[PBEsol] AlRu₂Si in P4/mmm (remark: doubtful: the cell and its end members may not have kept one structure): excess enthalpy over a mechanical mixture of Pm-3m RuAl and Pm-3m RuSi = -56.31 meV/atom